We ran r2SCAN+rVV10 on a C atom (in C6H18HfN3; bonded to 3 H and N; one of 6 alike) of the adsorbed product of the step O-H* + HfCp(NMe2)3 → O-Hf(NMe2)3* + CpH on α-cristobalite SiO$_2$(101) with 4.9 Q³ silanols/nm² (coverage 0.61 per nm²) (remark: the product may have lower forms) and found that its distance from C to its nearest bonded H neighbour is 1.09 Å, its longest C–H bond length is 1.10 Å, its bond distance R(C–N) is 1.47 Å and its height along the surface normal, measured from the adsorbate-free slab's topmost heavy atom is 2.9 Å.
When a C atom (bonded to 2 H and C, and to 2 Ru of the surface) of intact adsorbed (2,4-dimethylpentadienyl)(ethylcyclopentadienyl)ruthenium on adsorbate-free Ru (0001) facet (coverage 0.99 per nm²) is calculated with r2SCAN+rVV10 (remark: partly dissociated, with a bond stretched by over 18%), the distance from C to its nearest bonded H neighbour is 1.11 Å, the longest C–H bond length is 1.16 Å, the r(C-C) is 1.50 Å, the minimum C–Ru bond distance to the substrate is 2.14 Å, the d$_{max}$(C–Ru) to the surface is 2.45 Å and the height along the surface normal, measured from the adsorbate-free slab's topmost heavy atom is 1.9 Å.
When a C atom (bonded to 3 H and N; one of 2 alike) of intact adsorbed SiMe3(NMe2) on non-crystalline HfO$_2$ carrying 6.7 OH per nm² of surface (coverage 0.84 per nm²) is calculated with r2SCAN+rVV10 (remark: one small patch, and a learned potential made the glass), the distance from C to its nearest bonded H neighbour is 1.08 Å, the longest C–H bond length is 1.10 Å, the bond distance R(C–N) is 1.48 Å and the height along the surface normal, measured from the adsorbate-free slab's topmost heavy atom is -0.6 Å.
When a C atom (in C3H9Si; bonded to 3 H and Si) of the adsorbed product of the step SiHMe3 → SiMe3* + H* on adsorbate-free Mo (110) facet (coverage 0.89 per nm²) is calculated with r2SCAN+rVV10 (remark: the product may have lower forms), the distance from C to its nearest bonded H neighbour is 1.09 Å, the longest C–H bond length is 1.10 Å, the bond distance R(C–Si) is 1.89 Å and the height along the surface normal, measured from the adsorbate-free slab's topmost heavy atom is 3.5 Å.
We ran r2SCAN+rVV10 on a C atom (bonded to 3 H and N; one of 6 alike) of intact adsorbed HfCp(NMe2)3 on non-crystalline InGaZnO$_4$ carrying 6.9 OH per nm² of surface (coverage 0.86 per nm²) (remark: one small patch, and a learned potential made the glass; the surface is metastable, as it has a lower form) and found that its distance from C to its nearest bonded H neighbour is 1.09 Å, its longest C–H bond length is 1.10 Å, its bond distance R(C–N) is 1.47 Å and its height along the surface normal, measured from the adsorbate-free slab's topmost heavy atom is 2.0 Å.
When a C atom (in C4H10N; bonded to 3 H and C, and to Ti of the surface) of reacted Ta(NtBu)(NEt2)3 (split into C12H29N3Ta (on Si and Ti) and C4H10N (on Si and Ti)) on pristine C54 TiSi$_2$(001) (coverage 0.64 per nm²) is calculated with r2SCAN+rVV10 (remark: the thin slab distorts; the surface is metastable, as it has a lower form; other products may be lower), the distance from C to its nearest bonded H neighbour is 1.09 Å, the longest C–H bond length is 1.11 Å, the r(C-C) is 1.54 Å, the r(C_ads–Ti_surf) is 2.75 Å and the height along the surface normal, measured from the adsorbate-free slab's topmost heavy atom is 2.5 Å.
When a C atom (bonded to 3 H and N; one of 2 alike) of intact adsorbed 1,3-dimethylimidazol-2-ylidene on amorphous Al2O3 with 7.2 OH per nm² (coverage 0.90 per nm²) is calculated with r2SCAN+rVV10 (remark: one small patch, and a learned potential made the glass; the surface is metastable, as it has a lower form), the distance from C to its nearest bonded H neighbour is 1.08 Å, the longest C–H bond length is 1.09 Å, the bond distance R(C–N) is 1.46 Å and the height along the surface normal, measured from the adsorbate-free slab's topmost heavy atom is 1.1 Å.
When a C atom (in C2H4O2; bonded to 3 H and C) of reacted acetic acid (inserted into a surface Si-Si bond) on Si(100)-(2×1) with every dimer capped by one OH and one H, the OH groups aligned on one side of the row (coverage 0.85 per nm²) is calculated with r2SCAN+rVV10 (remark: other products may be lower), the distance from C to its nearest bonded H neighbour is 1.09 Å, the longest C–H bond length is 1.10 Å, the r(C-C) is 1.52 Å and the height along the surface normal, measured from the adsorbate-free slab's topmost heavy atom is 1.3 Å.
We ran r2SCAN+rVV10 on a C atom (bonded to 3 H and C; one of 10 alike) of gaseous bis(pentamethylcyclopentadienyl)strontium (Sr(C5Me5)2) (isolated molecule) and found that its distance from C to its nearest bonded H neighbour is 1.09 Å, its longest C–H bond length is 1.10 Å and its r(C-C) is 1.50 Å.
We ran r2SCAN+rVV10 on a C atom (bonded to 3 H and Al; one of 2 alike) of intact adsorbed AlMe2Cl on Ir(111), with a quarter layer of O in fcc hollows (2×2) (coverage 0.98 per nm²) (remark: at best metastable, as a reacted form is lower) and found that its distance from C to its nearest bonded H neighbour is 1.09 Å, its longest C–H bond length is 1.10 Å, its bond distance R(C–Al) is 1.95 Å and its height along the surface normal, measured from the adsorbate-free slab's topmost heavy atom is 2.6 Å.
We ran r2SCAN+rVV10 on a C atom (bonded to 3 H and N; one of 6 alike) of intact adsorbed HfCp(NMe2)3 on pristine RuAl (110) facet (coverage 1.00 per nm²) (remark: partly dissociated, with a bond stretched by over 18%; at best metastable, as a reacted form is lower) and found that its distance from C to its nearest bonded H neighbour is 1.09 Å, its longest C–H bond length is 1.10 Å, its bond distance R(C–N) is 1.46 Å and its height along the surface normal, measured from the adsorbate-free slab's topmost heavy atom is 2.9 Å.